Calculated properties

DFT-r2SCAN predicts that Au5In2Ge2 (C2/m) has an interband ε2 (3 eV) of 8.4 and an interband ε2 (5 eV) of 4.5.
DFT-r2SCAN predicts that ZrTiSn (Pnma) has a states at Fermi level with spin-orbit coupling of 0.54 per eV per atom.
r²SCAN+rVV10 gives La4Te2S3 (Cmce) a states at Fermi level with spin-orbit coupling of 0.24 per eV per atom.
DFT-r2SCAN gives PdAu2Zn3 (P4/mmm) an electrons per atom (filled shells, Pd 4d) of 9.6, a band centre from the Fermi level (filled shells, Pd 4d) of -3.26 eV, an electrons per atom (filled shells, Au 5d) of 9.8, a band centre from the Fermi level (filled shells, Au 5d) of -5.11 eV, an electrons per atom (filled shells, Zn 3d) of 10 and a band centre from the Fermi level (filled shells, Zn 3d) of -7.73 eV.
DFT-r2SCAN predicts that Rh2CrSn (P4/mmm) has a plasma frequency of 3.68 eV, a rms Fermi velocity of 3.75 ×10⁵ m/s, a resistivity times mean free path of 14.5 ×10⁻¹⁶ Ω m², a lowest plasma frequency of 3.68 eV, a highest plasma frequency of 3.70 eV and a resistivity times mean free path along best axis of 13.7 ×10⁻¹⁶ Ω m².
DFT-r2SCAN predicts that SrAuGa (P-6m2) has a mean Bader charge (Sr) of 1.41 e, a mean Bader charge (Au) of -1.23 e and a mean Bader charge (Ga) of -0.18 e.
r²SCAN+rVV10 gives BaGa2Br8 (P2/c) an energy above hull of 0.0 meV/atom, a cohesive energy of 3.22 eV/atom and a density of 3.98 g/cm³.
r²SCAN+rVV10 gives Sn6AsSe3S2 (C2/m) a resistivity times mean free path along worst axis of 31.5 ×10⁻¹⁶ Ω m².
DFT-r2SCAN gives PdSeF6 (R-3) a nearest neighbours (Se–F) of 1.94 Å and a nearest neighbours (Pd–F) of 2.17 Å.
r²SCAN+U predicts that GdCu3Mn4O12 (Im-3) has a site moments (Gd) of -6.91 μB, a site moments (Cu) of -0.64 μB, a site moments (Mn) of 2.88 μB and a site moments (O) of -0.10 μB.
DFT-HSE06 gives Li2Pb2NpO6 (P-3) a calculated band gap of 3.12 eV.
DFT-r2SCAN gives BaNi3Cu2 (P6/mmm) a plasma frequency of 2.95 eV, a rms Fermi velocity of 2.46 ×10⁵ m/s, a resistivity times mean free path of 18.8 ×10⁻¹⁶ Ω m², a lowest plasma frequency of 2.57 eV, a highest plasma frequency of 3.58 eV and a resistivity times mean free path along best axis of 14.3 ×10⁻¹⁶ Ω m².
DFT-r2SCAN predicts that Mg13Ag2 (P-1) has a bulk modulus of 43 GPa.
DFT-r2SCAN predicts that HfZr2C3 (C2/m) has an absorption of a small sphere in water (400 to 700 nm) of 16 μm²/μm³ and an absorption of a small sphere in water (700 to 1350 nm) of 6.6 μm²/μm³.
DFT-r2SCAN gives Hf2NiGe2 (C2/m) a nearest neighbours (Ni–Ge) of 2.30 Å and a nearest neighbours (Hf–Ge) of 2.72 Å.
DFT-r2SCAN predicts that Tl2CuInF6 (Fm-3m) has a distance to the next valence band of 0.00 eV.